DFT results

Ta2TiVB4 [P2/m], on the lattice of Ta2TiVC4; DFT-PBEsol; mean nearest-neighbor separation 2.140 Å; mean distance d$_{avg}$ of the 6 nearest atoms from the B site 2.171 Å
ordered Sc$_{0.5}$Al$_{0.5}$N [P3m1, No. 156], P = 10 GPa; PET-MAD-S 1.6+D3(BJ) (machine-learned potential); average volume per atom 11.0 A^3/atom